compound; space group; case; theory; result
Ir₂PtNiSi₄; Pm, monoclinic; biaxial ε_∥ = -1.6%, (100) plane; PBE; "maximum distance from Ir to its first-shell neighbors 2.929 angstrom; strain along the (100) plane normal 1.276 %"
IrCo₅; C2/m, monoclinic; uniaxial strain ε = +1.5% along [100]; PBEsol; "maximum distance from Ir to its first-shell neighbors 2.547 angstrom; ⟨ε_⊥⟩ -0.324 %"
IrMoO₅; Amm2, orthorhombic; biaxial ε_∥ = +2.4%, (001) plane; r²SCAN; "maximum distance from Ir to its first-shell neighbors 2.049 angstrom; strain along the (001) plane normal -0.890 %"